hexagonal ytterbium carbide YbC6 (P63/mmc) / r²SCAN / magnetization M 0.00 μB/atom
orthorhombic STO (Amm2), wavelength: 589 / HSE06 with independent particles / absorption coefficient α at λ = 589 nm from the HSE06 band structure 0 per μm / electronic contribution to the relative permittivity from HSE06 bands at the independent-particle level 4.59 / Abbe number νd calculated with HSE06 bands 21.6 [experimental value: SrTiO3 (Pm-3m): electronic permittivity 6.1 (refractive index squared)]
orthorhombic Mn-Co-Ga compound Mn2CoGa (Imm2) / r²SCAN / enthalpy of formation -0.24 eV/atom
monoclinic calcium bismuth oxide CaBi2O4 (C2/m) / DD-RSH-CAM with spin-orbit coupling / offset of the lowest direct gap above the band gap calculated with DD-RSH-CAM 0.33 eV